Calculations on anatase TiO2 co-doped with 1 B and 1 Ta on Ti sites per 8 formula units (minimum-energy configuration among those examined, symmetry P1, at zero applied stress, ideal anatase axes ordered a ≤ b) with LDA (remark: the same calculation in r2SCAN+rVV10 missed its lab check; the cell is polar, so this may be a frozen ferroelectric's response) yield a wavenumber of the soft transverse optical phonon polarised along a of 131 cm-1, a soft TO mode frequency for E ∥ b of 261 cm-1, a soft-mode frequency along the c axis of 284 cm-1, a fraction of the a-axis ionic permittivity due to the soft mode of 0.11, a soft-mode fraction of the ionic dielectric constant along b of 0.23 and a Δε_soft/ε_ion along c of 0.11.
With rev-vdW-DF2, we obtain for AlHMe2 adsorbed on Ru(0001), with a full layer of H in fcc hollows (associative (non-dissociative) adsorption at 0.99 nm⁻²) (remark: a bond of the surface opens) a shortest bond from adsorbate H to surface Ru of 1.69 Å.
With HSE06 on r2SCAN geometries, we obtain for an O atom (bonded to 2 In, 1 Ga and 1 Zn at 1.83 to 2.39 Å) in amorphous multicomponent oxide with In, Ga and Zn cations in a mole ratio of 2:2:1 (quenched sample no. 4, free of defects) (remark: such values missed their lab check; a learned potential made the glass) a C_Q (e²qQ/h) of ¹⁷O of 4.70 MHz.
With transition-state theory on r2SCAN+rVV10, we obtain for one H2 molecule in SiO2 with an amorphous structure (at the bottleneck of one simulation cell, within a ring of 7 Si and 7 O, centered 2.05 Å from the nearest atom of the unperturbed glass, shortest contact H···O 2.40 Å) (remark: not checked against measurements; a learned potential made the glass; uncertain by an order of magnitude or more) a log10 permeability coefficient (mol m⁻¹ s⁻¹ Pa⁻¹) for that cell at 25 °C, dilute gas of -18.9, a log10 permeability coefficient (mol m⁻¹ s⁻¹ Pa⁻¹) for that cell at 200 °C, dilute gas of -16.7, a log10 permeability coefficient (mol m⁻¹ s⁻¹ Pa⁻¹) for that cell at 400 °C, dilute gas of -15.5 and a log10 permeability coefficient (mol m⁻¹ s⁻¹ Pa⁻¹) for that cell at 900 °C, dilute gas of -14.3.
Calculations on the band of the N-H stretch of hydrogen-bonded NH bonded to three Ga (6 modes per cell) on GaN(10-10), with one F on each top Ga and one H on each top N (1.0 nm² supercell) with rev-vdW-DF2 yield a mean bond distance of the stretching bonds of 1.037 Å.
Calculations on a Si atom (bonded to 1 O at 1.64 Å and 3 Si at 2.38 to 2.47 Å; 1.3 Å from the defect's centre; 0.2 Å into the Si from the Si/SiO2 interface at the channel's lower face) at an O vacancy (charge 0; 0.9 Å into the amorphous SiO2 from the Si/SiO2 interface at the channel's lower face) in a stack of HfO2/SiO2 on Si(001) with r2SCAN ΔSCF on HSE06 geometries (remark: atoms' shifts narrowly missed their lab check; one small model of the interface; the frozen core made Si's shifts 12% too large in test molecules) yield a Si 2p binding energy shift with respect to the same atom without the defect of -0.52 eV.
With r²SCAN, we obtain for an O atom (bonded to 1 In and 3 Zn; to 2 In and 2 Zn without the defect; 2.92 Å from the defect) at an O vacancy holding one H (charge -1; as H on metal; the missing O was bonded to 1 In, 1 Ga and 1 Zn; nearest metals Zn at 1.5 Å, Ga at 2.0 Å, In at 2.8 Å, In at 3.2 Å and Ga at 3.3 Å) in amorphous InGaZnO4 (cooled at 270 K/ps) (remark: such values missed their lab check; a learned potential made the glass; it may ionize in a larger cell; metals trap two of the electrons, and in HSE06 such forms are almost never as stable as charge +1) a C_Q (e²qQ/h) of ¹⁷O of 3.04 MHz and an asymmetry parameter of the nuclear quadrupole interaction of 0.70.
With CCSD(T)//ωB97X-D3(BJ), we obtain for gaseous AgCp (name: (cyclopentadienyl)silver) (remark: not checked against measurements) a VIE of 7.55 eV, an IP_ad of 7.25 eV, an EA (vertical) of 1.20 eV, an adiabatic electron affinity (EA_a) of 1.31 eV and an E(neutral) − E(anion) at the anion's equilibrium geometry of 1.56 eV.
With r2SCAN ΔSCF on r2SCAN+rVV10 geometries, we obtain for a surface O atom (bonded to H and 2 Zn; accepting an H bond from O; 0.3 Å above the adsorbate-free surface's top heavy atom) beside reacted HBr (split into Br (on Zn) and H (on O)) on hydroxylated wz-ZnO(0001) (5.6 μ-OH nm⁻²) (adsorption density 0.92 nm⁻²) (remark: its lab check passed, but had no case like this; the slab has an unscreened polarization field; the slab's own field lowers the top's lines by roughly 0.2 eV against the substrate's; other products may be lower) an O 1s binding energy (referenced to the vacuum level of the adsorbate-free surface, calibrated to one measured line) of 534.74 eV, an O 1s chemical shift referenced to the substrate's own O 1s line of 1.46 eV and an initial-state part of BE(O 1s) − BE(substrate O 1s) of 0.32 eV.
Calculations on the elementary step SiI2OCH(CH2N(CH3)2)(CH3)* → dmap* + SiI2* on NiSi(111) with Ni/Si termination (dmap: 1-dimethylamino-2-propoxide) with rev-vdW-DF2 yield a transition-state O–Si bond length for the bond being broken of 2.28 Å, a transition-state imaginary-mode wavenumber with immobile slab atoms, sign dropped of 80 cm-1, a Bader charge on the adsorbate in the transition state (net) of -0.75 e and a zero-point energy correction to the forward activation energy of -0.03 eV.
With PBE0-D3(BJ)//ωB97X-D3(BJ), we obtain for the reaction Rh(O2CH)2(g) + e⁻ → Rh(O2CH)(g) + O2CH⁻(g) (remark: not checked against measurements) a thermochemical onset at 0 K of 0.50 eV.
With r2SCAN+rVV10 with HSE06 band edges, we obtain for interstitial B in wurtzite CdS (P6_3mc) (under the most favourable growth conditions for the dopant, Δμ_B = -0.11 eV relative to the elemental phase) (remark: a lower state may be missing; not checked against measurements) a formation energy E_f of the defect with charge +1 for a Fermi level at the top of the valence band of 1.82 eV, a formation energy E_f of the defect with charge 0 for a Fermi level at the top of the valence band of 3.82 eV and a formation energy E_f of the defect with charge -1 for a Fermi level at the top of the valence band of 6.30 eV.
Calculations on Co incorporated on the Hf sublattice in m-HfO2 (charge -1, spin 2, about C1 symmetry, nucleus: O with 3 Hf at 2.10 to 2.19 Å and 1 Co at 2.31 Å, 2.31 Å from the atom with the most spin) with HSE06 yield a PAW-sphere p spin population of the atom of 0.039 electrons.
With PBE0-D3(BJ), we obtain for the gas-phase reaction [RhCl(cod)]2 → 2 RhCl(cod) (cod: 1,5-cyclooctadiene) (remark: not checked against measurements) a dissociation enthalpy (T = 298 K) of 225.5 kJ mol⁻¹ and a ΔS_rxn at 298 K and 1 bar of 214 J/(mol K).
Calculations on the intermediate in the aqueous cleavage of the Si-Si bond of Si(SiH3)(CH3)(OH)-SiH3 (a cluster model of silicon with carbon) by HF (3 further explicit waters, etchant at 1 mol/L, associative path; at this point: adduct) with B3LYP-D4/C-PCM yield a d(Si–Si) for the bond to the leaving group of 2.496 Å, a length of the new Si-F bond of 1.827 Å and a ∠(new bond, bond to LG) of 173 °.
Calculations on an isolated 1.24 nm thick (010) slab of TiSi2 (Fddd) (shortest axis a, longest axis c, 18 atomic layers thick, silicon-terminated on both faces with each cut 0.72 Å above the next titanium layer, current flow in the [100] direction at 300 K, from projections onto atom-centered spheres) with r²SCAN yield a layer-resolved ballistic conductance fraction (layer 13 from the top, Si plane) of 1.2 %, a layer-resolved ballistic conductance fraction (layer 14 from the top, Ti plane) of 12.0 %, a layer-resolved ballistic conductance fraction (layer 15 from the top, Si plane) of 1.3 %, a layer-resolved ballistic conductance fraction (layer 16 from the top, Si plane) of 1.7 %, a layer-resolved ballistic conductance fraction (layer 17 from the top, Ti plane) of 16.3 % and a layer-resolved ballistic conductance fraction (layer 18 from the top, Si plane) of 2.4 %.
With LAK + Landauer transport, we obtain for the junction of face-centered cubic copper (111) with RuSi(110) in the CsCl structure (stacking from bottom to top, 20:9 coincidence cell, strain ≤ 1.1%, close-packed rows rotated by 14° from one crystal to the next) (remark: the same calculation in r2SCAN missed its lab check on sharp joins of pure metals; an idealized interface) a RA product of 3.57 fΩ m², a 1 − T̄ for electrons incident from the lower Cu (T̄ = mean transmission probability) of 82.7 %, a ⟨R⟩ from the top RuSi side of 55.3 % and a Landauer conductance per unit cross-sectional area of 0.1935 ×10¹⁵ S/m².
With RPBE, we obtain for a single Sb atom adsorbed on Ag(111) (remark: the same calculation in r2SCAN+rVV10 missed its lab check on barriers) an activation energy for adatom hopping along the easiest direction of 0.054 eV.
With CCSD(T)//PBE0-D3(BJ), we obtain for the gas-phase reaction Ti(C5Me5)(OMe)3 + H2O → Ti(OH)(OMe)3 + C5Me5H (remark: not checked against measurements) an enthalpy change of the reaction at 298 K of 33.0 kJ mol⁻¹.
Calculations on the CCHCHCHCC* + O* → CCCHCHCC* + OH* step on the (321) surface of Mo with rev-vdW-DF2 (remark: this method missed its lab check) yield a ΔE‡ from the separately adsorbed reactants of 1.63 eV.
Calculations on an adlayer of AlCl on Cu(111) (0.9 nm² cell) with rev-vdW-DF2 (remark: lies above a mixture of thinner and denser layers in rev-vdW-DF2) yield an eΦ at an adsorbate coverage of 3.3 per nm² of 4.44 eV, a q_Bader per adsorbate (average, 3.3 nm⁻²) of 0.71 e, an eΦ at an adsorbate coverage of 4.4 per nm² of 4.75 eV, a q_Bader per adsorbate (average, 4.4 nm⁻²) of 0.74 e, an eΦ at an adsorbate coverage of 7.8 per nm² of 4.87 eV and a q_Bader per adsorbate (average, 7.8 nm⁻²) of 0.58 e.
Calculations on the gas-phase ion-pair formation e⁻ + Si(GeH3)F3 → Si(GeH3)F2⁺ + F⁻ + e⁻ with PBE0-D3(BJ)//ωB97X-D3(BJ) (remark: not checked against measurements) yield a thermochemical onset at 0 K of 10.85 eV.
Calculations on the reaction Hf(OtBu)4 → C16H35HfO4* + H* (by C-H scission; Hf(OtBu)4 = tetrakis(tert-butoxo)hafnium) at a full inhibitor layer of butanal (bound by butanal → C4H7O* + ½ H2; 4.0 per nm²) on bare W(110) surface (10 Pa gas pressure, 1.48 nm² cell) with transition-state theory on r2SCAN+rVV10 (remark: not checked against measurements; assumes that the H is carried off; with estimated vibrations) yield a log10 of the site-normalised net rate (s⁻¹) at 150 °C, parallel reactions not considered of -26.2, a log10 of the site-normalised net rate (s⁻¹) at 250 °C, parallel reactions not considered of -22.6 and a log10 of the site-normalised net rate (s⁻¹) at 350 °C, parallel reactions not considered of -20.1.
Calculations on the gas-phase reaction InMe2(NSi2H6) → InMe2 + NSi2H6 (NSi2H6: disilylamido) with PBE0-D3(BJ) yield a reactant In-N distance to the leaving group of 2.094 Å, a total Wiberg-Mayer bond order to the leaving ligand of 0.74, a relaxed bond force constant k_relaxed for the bond that dissociates of 207 N/m, an atoms-in-molecules (AIM) charge on the leaving ligand in the reactant of -0.64 e and a ΔE_elec for dissociation into unrelaxed fragments of 379 kJ mol⁻¹.